{"formula": "baddeleyite-type hafnium oxide", "case": "defect pair of substitutional F on the O site and an O vacancy (F_O–V_O), on the O site with 4 Hf neighbours at a mean 2.20 Å and the O site with 3 Hf neighbours at a mean 2.08 Å, net spin 0 μB at charge -1 and 1 μB at charge -2", "xc": "DD-r2SCAN", "remark": "a lower electronic state was found; from an extrapolated curve; such values missed their lab check", "ΔE_rel at q = -2, initial geometry q = -1 [eV]": 0.76, "S (q = -2, from the q = -1 geometry)": 22}